{"compound": "IrZrB4", "space_group": "Pbam", "method": "DFT (r2SCAN)", "ρλ product along the least favorable axis [×10⁻¹⁶ Ω m²]": 23.4}
{"compound": "La6Ge2SbTe3", "space_group": "C2/m", "method": "r²SCAN+rVV10", "ΔE_f [eV atom⁻¹]": -1.58}
{"compound": "ordered BaTe0.5Se2.5", "space_group": "Cm", "method": "hybrid DFT (HSE06)", "calculated band gap E_g [eV]": 1.00}
{"compound": "Sn2Co3La", "space_group": "P6_3/mmc", "method": "DFT (r2SCAN)", "ρλ product along the least favorable axis [×10⁻¹⁶ Ω m²]": 37.8}
{"compound": "TmIr2", "space_group": "Fd-3m", "method": "DFT (r2SCAN)", "unscreened free-electron (Drude) plasma energy [eV]": 2.75, "lowest-energy plasmon [eV]": 15.70, "plasmonic figure of merit −ε′/ε″ at 633 nm": 0.10, "percentage of solar radiation absorbed by an opaque slab [%]": 34, "light transmittance τ_v of a 10 nm layer [%]": 13, "mean interband ε″ (800–2500 nm)": 61}
{"compound": "In2BaTe4", "space_group": "Cccm", "method": "r²SCAN+rVV10", "mean Bader atomic volume of barium [Å³]": 29.3, "mean Bader atomic volume of indium [Å³]": 22.5, "mean Bader atomic volume of tellurium [Å³]": 45.9}
{"compound": "Ga2Au4La3", "space_group": "C2/m", "method": "DFT (r2SCAN)", "NN Au–Ga separation [angstrom]": 2.61, "NN La–Au separation [angstrom]": 3.20}
{"compound": "PuHgCsTe3", "space_group": "P2_1/m", "method": "r²SCAN+rVV10", "electron effective mass along b [m_0]": 1.1, "m_e* along [101] [m_0]": 3.4}
{"compound": "SnLaCa", "space_group": "I4/mmm", "method": "DFT (r2SCAN)", "Fermi-level DOS projected onto Ca 3d orbitals (per eV per Ca atom)": 0.066, "Fermi-level DOS projected onto La 5d orbitals (per eV per La atom)": 0.49, "Fermi-level DOS projected onto La 4f orbitals (per eV per La atom)": 0.026, "Fermi-level DOS projected onto Sn 5s orbitals (per eV per Sn atom)": 0.003, "Fermi-level DOS projected onto Sn 5p orbitals (per eV per Sn atom)": 0.15}
{"compound": "FeLuTeO6", "space_group": "P-31c", "method": "r²SCAN+U", "conduction-band density-of-states effective mass [m_0]": 18, "effective density of states at the conduction band edge at room temperature [per cm³]": 1.9e+21, "gap to the next-higher conduction band in the same spin channel [eV]": 0.00, "valence-band hole effective mass [m_0]": 9.9, "hole density-of-states effective mass [m_0]": 16, "effective density of states at the valence band edge at room temperature [per cm³]": 1.5e+21}
{"compound": "Au5Pd6Ti", "space_group": "Cmmm", "method": "DFT (r2SCAN)", "ρλ product along the least favorable axis [×10⁻¹⁶ Ω m²]": 16.2}
{"compound": "SnAg2Sc", "space_group": "Pmmn", "method": "DFT (r2SCAN)", "unscreened free-electron (Drude) plasma energy [eV]": 3.59, "lowest of the three principal unscreened plasma energies [eV]": 2.89, "lowest-energy plasmon [eV]": 11.34, "plasmonic figure of merit −ε′/ε″ at 633 nm": 0.08, "percentage of solar radiation absorbed by an opaque slab [%]": 43, "light transmittance τ_v of a 10 nm layer [%]": 26}